First-principles data

DFT-PBEsol run on CdTe [P63/mmc] finished: DOS within ~0.2 eV of E_F = 0.217 states/eV per atom, average Fermi velocity = 4.857 10⁵ m/s
rev-vdW-DF2 run on MnCl₂ [C2/m, monoclinic], strained +1.5% in shear between [010] and [100] finished: maximum atom-resolved spin moment = 4.401 Bohr magnetons, strain energy E_s = 0.302 meV/atom, shear stress τ = 0.288 GPa